Computed values

Within DFT (PBEsol), zinc-blende tin carbide is found to have a mixing energy relative to Sn and C in the Fd-3m structure of 752.7 meV/atom.
Pd5Zn (space group C2/m) was studied in hybrid DFT (HSE06), where its density of states within about 0.4 eV of the Fermi energy equals 0.815 states/eV per atom.
A Fe-for-Ni substitution (next to 6 Co and 6 Ni) in Co2Ni3Pt2 (space group R-3m) (dopant: Fe, 16.7%) was studied in DFT (r2SCAN), where its density of states within about 0.4 eV of the Fermi energy equals 0.956 states/eV per atom, its spin polarisation in the vicinity of the Fermi level equals -67.72 %, its net magnetic moment of the simulation cell (spin only) equals 15.66 Bohr magnetons and its maximum atom-resolved spin moment equals 2.984 Bohr magnetons.
An Ag-for-Bi substitution in Bi2RhZr6 (space group P-62m) (site fraction 1/6) was studied in DFT (r2SCAN), where its a-axis lattice constant equals 8.014 Å, its c lattice constant equals 3.619 Å, its mean distance between the dopant and its 9 nearest neighbours equals 3.034 Å and its volumetric strain based on volume per atom equals -0.894 %.